Computed values

compound  symmetry  case  method  remark  result
baddeleyite-type HfO$_{2}$  -  defect pair of hafnium-site scandium and interstitial copper, charge -1, spin 1/2, about C1 symmetry, nucleus: O with 4 Hf at 2.09 to 2.30 Å and 1 Cu at 2.27 Å, 2.27 Å from the atom with the most spin  r2SCAN on HSE06 geometries  this charge is never the stable one; in a test radical the isotropic part was over 25% off the all-electron value  isotropic ¹⁷O HFCC -56.9 MHz; A$_{dip}$(¹⁷O) (A∥ = A$_{iso}$ + 2A_dip) -10.4 MHz
sapphire (Al$_{2}$O$_{3}$)  -  defect pair of aluminum-site carbon and aluminum-site calcium, charge -1, spin 1/2, about C1 symmetry, nucleus: O with 3 Al at 1.78 to 1.85 Å, 2.48 Å from the atom with the most spin  PBEsol on HSE06 geometries  -  isotropic ¹⁷O HFCC -15.2 MHz; A$_{dip}$(¹⁷O) (A∥ = A$_{iso}$ + 2A_dip) -5.28 MHz; C$_{Q}$(¹⁷O) 3.50 MHz; atomic spin population (Voronoi partitioning) 0.034 electrons
α-quartz SiO$_{2}$  P3$_{2}$21  defect pair of silicon-site hafnium and interstitial copper, charge 0, spin 1/2, about C1 symmetry, nucleus: O with 2 Si at 1.63 to 1.64 Å and 1 Cu at 2.17 Å, 2.17 Å from the atom with the most spin  r2SCAN on HSE06 geometries  this charge is never the stable one; in a test radical the isotropic part was over 25% off the all-electron value  isotropic ¹⁷O HFCC -28.2 MHz; A$_{dip}$(¹⁷O) (A∥ = A$_{iso}$ + 2A_dip) -2.33 MHz
beta-Ga2O3  C2/m  Sn on Ga's site next to Zn on Ga's site, charge +1, spin 1/2, on the Ga site with 4 O at a mean 1.84 Å and the Ga site with 6 O at a mean 2.00 Å, about Cs symmetry, nucleus: O with 3 Ga at 1.84 to 1.92 Å, 2.78 Å from the atom with the most spin, mean of 2 alike  PBEsol on HSE06 geometries  -  isotropic ¹⁷O HFCC 0.01 MHz; A$_{dip}$(¹⁷O) (A∥ = A$_{iso}$ + 2A_dip) -4.39 MHz; C$_{Q}$(¹⁷O) 6.52 MHz; atomic spin population (Voronoi partitioning) 0.027 electrons
antiferrodistortive SrTiO$_{3}$  -  titanium-site vanadium, charge 0, spin 1/2, about C1 symmetry, nucleus: O with 1 Ti at 1.89 Å, 1 V at 1.99 Å and 2 Sr at 2.68 to 2.74 Å, 1.99 Å from the atom with the most spin, mean of 2 alike  r2SCAN on HSE06 geometries  some of the distortion may be the host's own; in a test radical the isotropic part was over 25% off the all-electron value  isotropic ¹⁷O HFCC 0.66 MHz; A$_{dip}$(¹⁷O) (A∥ = A$_{iso}$ + 2A_dip) -2.11 MHz
hexagonal GeO$_{2}$  -  germanium-site magnesium, charge +2, spin 2, about C1 symmetry, nucleus: O with 1 Ge at 1.82 Å and 1 Mg at 2.13 Å, 3.07 Å from the atom with the most spin, mean of 3 alike  DD-PBE0 on HSE06 geometries  a lower, rearranged state exists; the ground state is unsure  isotropic ¹⁷O HFCC -14.4 MHz; A$_{dip}$(¹⁷O) (A∥ = A$_{iso}$ + 2A_dip) -34.3 MHz; C$_{Q}$(¹⁷O) -14.9 MHz; atomic spin population (Voronoi partitioning) 0.946 electrons
bixbyite Y$_{2}$O$_{3}$  -  yttrium-site iron, charge -2, spin 3/2, on the Y site with 6 O at a mean 2.28 Å, about C1 symmetry, nucleus: O with 4 Y at 2.23 to 2.29 Å, 3.57 Å from the atom with the most spin  r2SCAN on HSE06 geometries  in a test radical the isotropic part was over 25% off the all-electron value  isotropic ¹⁷O HFCC 2.49 MHz; A$_{dip}$(¹⁷O) (A∥ = A$_{iso}$ + 2A_dip) 0.32 MHz
Hf1 O4 Si1  I4$_{1}$/amd  hafnium-site copper, charge -1, spin 1, about C2v symmetry, nucleus: O with 1 Si at 1.63 Å, 1 Cu at 2.00 Å and 1 Hf at 2.14 Å, 2.0 Å from the atom with the most spin, mean of 2 alike  hybrid DFT (HSE06)  -  isotropic ¹⁷O HFCC -30.1 MHz; A$_{dip}$(¹⁷O) (A∥ = A$_{iso}$ + 2A_dip) -20.9 MHz; C$_{Q}$(¹⁷O) 5.53 MHz; asymmetry parameter η 0.56; atomic spin population (Voronoi partitioning) 0.236 electrons; s contribution to the site's PAW-sphere spin magnetisation 0.009 electrons
ordered Hf$_{0.5}$Zr$_{0.5}$O$_{2}$  Pc  defect pair of hafnium-site titanium and interstitial hydrogen, polar orthorhombic phase, Hf and Zr in alternate (001) planes, charge -3, spin 1, about C1 symmetry, nucleus: O with 2 Zr at 2.05 to 2.33 Å, 1 H at 2.15 Å, 1 Hf at 2.17 Å and 1 Ti at 2.26 Å, 2.26 Å from the atom with the most spin  PBEsol on HSE06 geometries  -  isotropic ¹⁷O HFCC 2.17 MHz; A$_{dip}$(¹⁷O) (A∥ = A$_{iso}$ + 2A_dip) -0.57 MHz; C$_{Q}$(¹⁷O) 0.81 MHz; atomic spin population (Voronoi partitioning) 0.024 electrons
m-ZrO$_{2}$  -  defect pair of zirconium-site lanthanum and the oxygen vacancy, charge +2, spin 1/2, on the O site with 3 Zr at a mean 2.09 Å, about C1 symmetry, nucleus: O with 2 Zr at 1.98 to 2.19 Å and 1 La at 2.40 Å, 2.43 Å from the atom with the most spin  hybrid DFT (HSE06)  -  isotropic ¹⁷O HFCC -32.8 MHz; A$_{dip}$(¹⁷O) (A∥ = A$_{iso}$ + 2A_dip) -31.4 MHz; C$_{Q}$(¹⁷O) -3.26 MHz; asymmetry parameter η 0.74; atomic spin population (Voronoi partitioning) 0.190 electrons; s contribution to the site's PAW-sphere spin magnetisation 0.005 electrons
periclase (MgO)  -  magnesium-site osmium, charge +2, spin 1, about D4h symmetry, nucleus: O with 1 Os at 2.05 Å and 5 Mg at 2.14 to 2.21 Å, 2.05 Å from the atom with the most spin, mean of 4 alike  DD-PBE0 on HSE06 geometries  -  isotropic ¹⁷O HFCC -1.68 MHz; A$_{dip}$(¹⁷O) (A∥ = A$_{iso}$ + 2A_dip) -4.36 MHz; C$_{Q}$(¹⁷O) -4.58 MHz; atomic spin population (Voronoi partitioning) 0.044 electrons
rutile SnO$_{2}$  -  tin-site copper, charge 0, spin 3/2, about C2v symmetry, nucleus: O with 1 Cu at 1.92 Å and 2 Sn at 2.05 Å, 1.92 Å from the atom with the most spin  PBEsol on HSE06 geometries  the ground state is unsure  isotropic ¹⁷O HFCC -22.5 MHz; A$_{dip}$(¹⁷O) (A∥ = A$_{iso}$ + 2A_dip) -6.27 MHz; C$_{Q}$(¹⁷O) 6.72 MHz; atomic spin population (Voronoi partitioning) 0.169 electrons
wurtzite ZnO  P63mc  Mg on Zn's site next to Sn on Zn's site, charge +1, spin 1/2, about Cs symmetry, nucleus: O with 4 Zn at 1.96 to 1.99 Å, 3.79 Å from the atom with the most spin  hybrid DFT (HSE06)  probably depends on the cell's size  isotropic ¹⁷O HFCC -18.9 MHz; A$_{dip}$(¹⁷O) (A∥ = A$_{iso}$ + 2A_dip) -0.79 MHz; C$_{Q}$(¹⁷O) -0.35 MHz; asymmetry parameter η 0.22; atomic spin population (Voronoi partitioning) 0.008 electrons; s contribution to the site's PAW-sphere spin magnetisation 0.002 electrons
ZrSiO4  I41/amd  N on O's site, charge +2, spin 1/2, about C1 symmetry, nucleus: O with 1 Si at 1.60 Å and 2 Zr at 2.16 to 2.32 Å, 2.8 Å from the atom with the most spin  PBEsol on HSE06 geometries  a lower, rearranged state exists  isotropic ¹⁷O HFCC -2.77 MHz; A$_{dip}$(¹⁷O) (A∥ = A$_{iso}$ + 2A_dip) -6.49 MHz; C$_{Q}$(¹⁷O) -2.30 MHz; atomic spin population (Voronoi partitioning) 0.039 electrons
ZB GaAs  -  defect pair of arsenic-site oxygen and arsenic-site tellurium, charge +1, spin 1/2, about C1 symmetry, nucleus: O with 3 Ga at 1.97 to 2.02 Å, part of the defect, 3.04 Å from the atom with the most spin  r2SCAN on HSE06 geometries  this charge is never the stable one; in a test radical the isotropic part was over 25% off the all-electron value  isotropic ¹⁷O HFCC -144 MHz; A$_{dip}$(¹⁷O) (A∥ = A$_{iso}$ + 2A_dip) -6.18 MHz